DFT results

| crystal | symmetry | system | functional | remark | electronic DOS in a window of about ±0.4 eV centered on the Fermi energy [states/eV per atom] |
|---|---|---|---|---|---|
| hexagonal Ba₅Bi₃ | #193 | Pb-for-Bi substitution (Pb_Bi), 1 in 12 | r²SCAN+rVV10+SOC | - | 0.389 |
| orthorhombic Al₂Ti | #59 | neutral missing Ti atom (V_Ti), 24-atom cell | PBEsol | - | 0.717 |
| V8Sn | I4/mmm | - | r2SCAN | - | 1.147 |
| trigonal HfS₃SnTe | #156 | Sb-for-S substitution (Sb_S) (site 2 of 3), 1 in 12 | rVV10 | doubtful | 0.388 |